First-principles data

GGA-PBEsol gives In3BP3As (Amm2) a formation energy of 0.00 eV per atom.
RPA@r²SCAN predicts that Zr₂SnN (R3̄m, no. 166) has a formation energy of -1.14 eV per atom.